Calculated properties

According to HSE06 ΔSCF on r2SCAN+rVV10 geometries, an N atom (in C9H17N2Zr; bonded to 2 C and Zr, and to Hf of the surface; one of 2 alike) of the adsorbed product of the step O-H* + ZrCp(NMe2)3 → O-Zr(C5H5)(NMe2)2* + HNMe2 on hydroxylated monoclinic HfO2(001) surface (7.6 bridging OH/nm²) (adsorbed at a surface density of 0.95 × 10¹⁴ per cm²) (remark: its lab check passed, but had no case like this; the product may have lower forms) has a core-level N 1s binding energy (from the vacuum level of the adsorbate-free surface, calibrated to one measured line) of 402.83 eV. At the LAK on r2SCAN geometries level, an O atom (bonded to 1 In and 2 Zn; 3.41 Å from the defect) at an O vacancy with one H 2.0 Å away (charge -1; as H on metal; the missing O was bonded to 1 In and 3 Zn; the metals nearest to the vacant site are In at 1.6 Å, Zn at 1.9 Å, Zn at 2.1 Å, Zn at 2.6 Å and Zn at 3.3 Å) in amorphous indium-zinc oxide (1:1 In:Zn) (remark: such values missed their lab check; a learned potential made the glass; it may ionize in a larger cell; metals trap two of the electrons, and in HSE06 such forms are almost never as stable as charge +1) shows a quadrupole coupling C_Q of ¹⁷O of 2.27 MHz. At the r2SCAN+rVV10 with HSE06 band edges level, interstitial As (As_i) in ordered Mg0.5Zn0.5Se (space group P-4m2) (atomically ordered alloy, growth limit most favourable to defect formation, arsenic chemical potential of 0 eV measured from the element) (remark: a lower state may be missing; the guest may have taken a host atom's site; not checked against measurements) shows a formation energy with Fermi level at valence band top (charge +2) of 0.79 eV. According to DFT-r2SCAN, an O atom (bonded to 2 In, 1 Ga and 1 Zn; to 1 In, 1 Ga and 1 Zn without the defect; 3.23 Å from the defect) at interstitial H (charge -1; as a hydroxyl; nearest metals In at 2.6 Å, In at 2.6 Å, In at 2.6 Å, Ga at 2.7 Å and Zn at 2.9 Å) in amorphous 5:1:6 indium-gallium-zinc oxide (remark: such values missed their lab check; a learned potential made the glass; it may ionize in a larger cell; metals trap two of the electrons, and in HSE06 such forms are almost never as stable as charge +1; includes a lasting rearrangement of the glass) has a quadrupole coupling C_Q of ¹⁷O of 2.39 MHz and a field-gradient asymmetry η of 0.62. According to r2SCAN+rVV10, Al_4 on clean rutile TiO2(110) (most favorable lying-down configuration) (remark: an atom lies within the surface; the lowest form lies wholly beneath the top layer; depends on the slab's thickness) has a shortest Al-Al distance within the cluster of 2.91 Å, a shortest distance to a surface O atom of 1.80 Å, a net Bader charge on the cluster of 10.33 e, a net Hirshfeld spin moment on the cluster of 0.0 μB and an adhesion energy against the free cluster frozen in this shape (positive if bound) of 12.92 eV. According to rev-vdW-DF2, an ordered monolayer of the sulfonic acid C10H5F17O3S (R-SO3H → RSO3* + H*, R = 1H,1H,2H,2H-perfluorodecyl, H* on a surface anion) on bare β-Ga2O3(010) (1.46 molecules/nm², 1 per cell) (remark: this kind of calculation missed its lab check; such changes were mostly too negative) has a change in work function on coating (the step in the vacuum level, with no band bending) of -0.19 eV. At the PBEsol on r2SCAN geometries level, vacancy-assisted Pt migration in Os (space group P6_3/mmc) (replacing osmium, with an osmium-site vacancy as its partner) (remark: the same calculation in r2SCAN missed its lab check on differences between solutes) shows an activation energy of diffusion with equilibrium vacancies of 6.36 eV and an activation energy of diffusion at a fixed vacancy concentration of 2.88 eV. At the ωB97M-V//ωB97X-D3(BJ) level, the gas-phase dissociative ionization e⁻ + Mg(NMe2) → Mg + NMe2⁺ (rearranged) + 2 e⁻ (remark: not checked against measurements) shows a thermochemical threshold energy at 0 K of 6.79 eV. At the DD-PBE0 on HSE06 geometries level, an O-site vacancy complexed with O-site F (VO–FO) in O4 Si1 Zr1 (space group I4_1/amd) (charge -2, spin 1/2, about Cs symmetry, nucleus: Zr with 7 O at 2.23 to 2.79 Å and 1 Si at 2.52 Å, with the most spin) (remark: not checked against measurements) shows a quadrupole coupling eQVzz/h of ⁹¹Zr of 14.7 MHz. At the DFT-HSE06 level, a dangling bond on a Si atom back-bonded to three Si atoms, with Br added, near the interface between HfO2 and Si(001) (depth 0.6 Å in the Si, upper (001) face against HfO2, interface 1) (remark: one site in one model; a nearby site is lower; a lower state of another sort isn't counted; the site was built around H, so may be tight; a lower structure may be missing; not checked against measurements) shows a binding energy (positive if bound) relative to a free Br atom (Fermi level at the VBM of Si) of 2.12 eV. According to DFT-HSE06, an O vacancy with added 2 F near the interface of SiO2 on the polar faces of Al0.25Ga0.75N (1.0 Å into the amorphous SiO2 from interface 1, the metal face, (0001), of Al0.25Ga0.75N against SiO2) (remark: one site in one model) has a net spin moment (charge state 0) of 0.00 μB. According to harmonic transition-state theory on r2SCAN+rVV10//rev-vdW-DF2, CH3CH(CH3)OH* → CH3CH(CH3)O* + H* on Cp-precovered Ru(0001) (1.9 Cp/nm²) (surface cell area 1.59 nm²) (remark: the same calculation in rev-vdW-DF2 missed its lab check on clean surfaces' barriers; may be too fast, as any rise to the separated fragments isn't counted) has a log10 of the forward rate constant in s⁻¹ (200 °C) of 8.7, a log10 of the forward rate constant in s⁻¹ (300 °C) of 9.4 and a log10 of the forward rate constant in s⁻¹ (400 °C) of 10.0. According to r2SCAN on PBEsol geometries, amorphous Ru50Zr50 (melt-quenched) (remark: a learned potential made the glass) has a density of states at the Fermi level of 0.74 states/(eV atom). According to DFT-PBEsol, randomly placed Sb atoms on Ir sites in Ir (space group Fm-3m) (12.0 per 100 lattice sites) has a typical distance from Sb to the nearest Sb of 3.07 Å, a typical distance from Sb to the nearest Ir of 2.67 Å and a typical distance from Ir to the nearest Ir of 2.68 Å. According to DFT-HSE06, Zr on Al's site next to a vacancy of Al in wurtzite AlN (space group P63mc) (charge 0, spin 1, about Cs symmetry, nucleus: Al with 4 N at 1.87 to 1.89 Å, 1.87 Å from the atom with the most spin, mean of 2 alike, the lower in isotropic coupling's size of 2 such) (remark: the isotropic part lacks core polarization) has a principal ²⁷Al hyperfine value (smallest in size) of -13.5 MHz, a principal ²⁷Al hyperfine value (middle in size) of -15.3 MHz and a principal ²⁷Al hyperfine value (largest in size) of -15.4 MHz. According to DFT-r2SCAN, an In atom (bonded to 6 O; 3.65 Å from the defect) at an O vacancy (charge 0; the missing O was bonded to 2 Ga and 1 Zn; nearest metals Ga at 1.5 Å, Ga at 1.5 Å, Zn at 2.0 Å, Ga at 2.9 Å and Zn at 3.5 Å) in amorphous 1:3:2 indium-gallium-zinc oxide (remark: such values missed their lab check, which had only other elements; a learned potential made the glass) has a quadrupole coupling C_Q of ¹¹⁵In of 115 MHz and a field-gradient asymmetry η of 0.76.